Calculated properties

Compound, Space group, Case, Functional, Remark, Result
In2Se, "P63/mmc, No. 194", "(0001) surface plane, d_slab = 22.5 Å", HSEsol+SOC, -, work function φ 3.51 eV
rhombohedral Bi2Te3, "R-3m, No. 166", "Se incorporated on the Bi sublattice (Se_Bi), Se doping level: 25%", r²SCAN+rVV10, -, unit-cell edge length c 29.71 angstrom; average distance from the dopant site to its 6 nearest neighbors 3.149 angstrom; atomic volume change ΔΩ/Ω0 -3.710 %
Pt2CuGa, "I4/mmm, No. 139", "(100) surface plane, d_slab = 6.0 Å", HSE06, doubtful: it includes the strain energy of another functional's geometry, specific surface energy 1.72 J/m^2
NiSi, Pmmn, "In substituting for Si, 1 in 16", r2SCAN, -, density of states within about 0.4 eV of the Fermi energy 0.247 states/eV per atom